r2SCAN predicts that Pd2Co3AgSe8 in #160 has a mean Bader charge (Ag) of 0.32 e, a mean Bader charge (Co) of 0.57 e, a mean Bader charge (Pd) of 0.20 e and a mean Bader charge (Se) of -0.31 e.
r²SCAN+U predicts that CrLiBO3 in #2 has a volume of 9.8 Å³ per atom.